Simulation summary

Compound, Case, Theory, Mo-H distance (breaking bond) [Å], Order of the breaking molybdenum-hydrogen bond from Mayer analysis, Si-Cl distance (breaking bond) [Å], Order of the breaking silicon-chlorine bond from Mayer analysis, Length of the developing molybdenum–chlorine bond [Å], Forming-bond Mo-Cl Mayer BO
the transition state of the gas-phase ligand exchange MoHCp(CO)3 + SiH2Cl2 → MoCpCl(CO)3 + SiH3Cl, singlet path, ωB97X-D3(BJ), 2.14, 0.22, 2.41, 0.56, 3.06, 0.36